Task: estimate the DFT (r2SCAN) result for Cl1 La5 Pb3 (#193).
Answer: lattice parameter a 9.749 Å and cell length c 6.969 Å

Q: What does DFT (PBEsol) give for V3 Zr1 (#225) (remark: doubtful: it includes the strain energy of another functional's geometry)?
A: The mixing energy relative to V and Zr in the Im-3m structure is 174.5 meV/atom.

Task: estimate the DFT (LDA) result for Al1 As1 Ga2 N2 (#156).
Answer: D(E) averaged from about 0.4 eV below to about 0.4 eV above EF 0.174 states/eV per atom

Task: estimate the PBE+D3(BJ) result for the point defect Sn_Hf (site 2 of 2) in Hf2 Se3 Te3 Zr1 (#156) (1/8 substitution).
Answer: energy of substitution 2.9 eV